Simulation summary

formula & symmetry & method & electronic DOS in a window of about ±0.2 eV centered on the Fermi energy [states/eV per atom] & arithmetic mean of the Voigt and Reuss shear moduli [GPa] & isotropic Young's modulus in the Voigt–Reuss–Hill (VRH) scheme [GPa] & second-order elastic constant C$_{11}$ [GPa] & second-order elastic constant C$_{12}$ [GPa] & second-order elastic constant C$_{13}$ [GPa] \\
\hline
LuCoBN & P4/nmm & DFT (PBEsol) & 0.249 & 127.6 & 321.1 & 346.8 & 163.6 & 136.4 \\